First-principles data

C2 Cl2 N2 S2 Ti1 (P2/c) was studied in r2SCAN+D4, where its magnetization M equals 0.00 μB per atom.

Within r2SCAN+rVV10, Be1 F7 N1 (Cmc2₁) is found to have a magnetization M of 0.00 μB per atom.

Ca2 Pt3 Si5 (Ibam) was studied in r2SCAN, where its magnetization M equals 0.00 μB per atom.

Within optB86b-vdW, laitakarite (Bi4Se3) (R-3m) is found to have a magnetization M of 0.00 μB per atom.